DFT results

When the Ti-Zn-Sn compound Ti6ZnSn (No. 123) is calculated with WC, the theoretical band gap is 0.0 eV.

We ran HSE06 hybrid DFT on the (010) surface of V3W3Mo2 (Immm) (10.9 Å film) and found that its theoretical band gap is 0.0 eV.

We ran DFT (PBEsol) on Sc6Te2Se (No. 12) and found that its theoretical band gap is 0.0 eV.

We ran HSE06 hybrid DFT on the (010) facet of cadmium mercury zinc telluride CdHgZn3Te5 (No. 8) (thickness t = 6.6 Å) and found that its theoretical band gap is 2.2 eV.

We ran HISS on the (010) facet of sodium gold cobalt oxide Na2AuCoO4 (No. 38) (thickness t = 3.6 Å) (remark: not the ground state) and found that its theoretical band gap is 4.4 eV.

We ran HLE17 on the (010) facet of strontium magnesium zinc fluoride SrMgZn2F8 (No. 65) (thickness t = 10.6 Å) and found that its theoretical band gap is 6.3 eV.

When the (11-20) facet of vanadium chromium aluminum carbide V3CrAl2C2 (No. 156) (thickness t = 4.3 Å) is calculated with PBEsol+DMFT, the theoretical band gap is 0.0 eV.

When the (10-10) facet of Zr6SiSb2 (No. 189) (thickness t = 19.5 Å) is calculated with HSE06 hybrid DFT, the theoretical band gap is 0.0 eV.